DFT results

CuAu-I ordered InGaAs2 (P-4m2), neutral In-on-Ga antisite, 32-atom cell, from the pure elements by DFT (LDA) -> formation energy 0.18 eV
Y2Sc2InN5 (Cm), neutral In-on-Sc antisite (site 2 of 2), 30-atom cell, from the pure elements by DFT-PBEsol -> formation energy 4.36 eV
cobalt(II) carbonate (R$\bar{3}$c), neutral O vacancy, 40-atom host supercell, chemical potentials taken from the elemental phases by DFT-PBE -> formation energy 4.39 eV
pentatitanium trisilicide (P6$_{3}$/mcm), neutral Si-on-Ti antisite (8-fold site), in the silicon-rich limit, using a cell of 32 atoms by DFT-PBE (remark: doubtful: it includes the strain energy of another functional's geometry) -> formation energy 0.25 eV
Cs$_{2}$AgYF$_{6}$ (Fm$\bar{3}$m), neutral Y vacancy, 40-atom host supercell, chemical potentials taken from the elemental phases by MS2 (remark: doubtful: it includes the strain energy of another functional's geometry) -> formation energy 10.80 eV
NbW3S4Se4 (P3m1), neutral W vacancy (site 2 of 3), 36-atom cell, from the pure elements by DFT-PBE (remark: doubtful: it includes the strain energy of another functional's geometry) -> formation energy 5.07 eV
wurtzite boron nitride, neutral B vacancy, in the nitrogen-rich limit, using a cell of 36 atoms by MACE-MPA-0 (machine-learned potential) -> formation energy 2.49 eV
MgSc$_{2}$Ga$_{2}$ (P4/mbm), neutral Mg-on-Sc antisite, 30-atom host supercell, chemical potentials taken from the elemental phases by PET-OMat-S (machine-learned potential) -> formation energy 1.03 eV
Ti$_{4}$PtAl$_{7}$ (Pmmm), neutral Ti vacancy (next to 10 Al and 2 Ti), 24-atom host supercell, chemical potentials taken from the elemental phases by DFT-PBE -> formation energy 2.01 eV
NaNCO (R3m), neutral N vacancy, 32-atom host supercell, chemical potentials taken from the elemental phases by rSCAN (remark: doubtful: it includes the strain energy of another functional's geometry) -> formation energy 3.71 eV
Ti4Nb3Al9 (P4/mmm), neutral Nb vacancy (site 1 of 2), 32-atom cell, from the pure elements by MS2 (remark: doubtful: it includes the strain energy of another functional's geometry) -> formation energy 1.84 eV
rock-salt tin(II) selenide, neutral Se vacancy, in the selenium-rich limit, using a cell of 32 atoms by MACE-MPA-0 (machine-learned potential) -> formation energy 1.83 eV
Bi2Te3 (R-3m), neutral Bi interstitial, under -2.25% of biaxial strain in the (0001) plane, 35-atom cell, Bi-rich by PBE+D3(BJ) -> formation energy 2.96 eV
Sn2GeSeTe2 (P3m1), neutral Sn vacancy (next to 6 Te), 24-atom cell, from the pure elements by DFT-PBEsol (remark: doubtful) -> formation energy 0.80 eV
RbAgF$_{3}$ (Pm$\bar{3}$m), neutral Ag vacancy, 35-atom host supercell, chemical potentials taken from the elemental phases by DFT-PBEsol (remark: doubtful: it includes the strain energy of another functional's geometry) -> formation energy 1.89 eV
GaInN$_{2}$ (P3m1), neutral interstitial H atom, 36-atom host supercell, chemical potentials taken from the elemental phases by DFT-PBEsol -> formation energy 1.01 eV
ZrTiN$_{2}$ (R$\bar{3}$m), neutral Zr-on-Ti antisite, 28-atom host supercell, chemical potentials taken from the elemental phases by LAK (remark: doubtful: it includes the strain energy of another functional's geometry) -> formation energy 0.36 eV
Mg$_{2}$CdZnO$_{4}$ (Pmm2), neutral Zn vacancy, 32-atom host supercell, chemical potentials taken from the elemental phases by BLYP (remark: doubtful: it includes the strain energy of another functional's geometry) -> formation energy 3.40 eV
InPS$_{4}$ (I$\bar{4}$), neutral S self-interstitial, 30-atom host supercell, chemical potentials taken from the elemental phases by PBEsol+D3(BJ) (remark: doubtful: it includes the strain energy of another functional's geometry) -> formation energy 0.21 eV
Cd$_{3}$S$_{2}$Se (P3m1), neutral S vacancy (site 4 of 4), 36-atom host supercell, chemical potentials taken from the elemental phases by DFT-PBE -> formation energy 2.75 eV
niobium disilicide (P3$_{2}$12), neutral Nb vacancy, in the niobium-rich limit, using a cell of 27 atoms by DFT-PBE -> formation energy 3.91 eV
LuTiSi (P4/nmm), neutral interstitial O atom, 24-atom host supercell, chemical potentials taken from the elemental phases by DFT-PBE -> formation energy -4.43 eV
B$_{6}$PN$_{5}$ (P31m), neutral interstitial O atom, 36-atom host supercell, chemical potentials taken from the elemental phases by DFT-PBEsol -> formation energy 3.33 eV
Zr$_{5}$Al$_{2}$C$_{3}$ (R$\bar{3}$m), neutral C vacancy (site 2 of 2), 30-atom host supercell, chemical potentials taken from the elemental phases by DFT-PBE (remark: doubtful: it includes the strain energy of another functional's geometry) -> formation energy 3.04 eV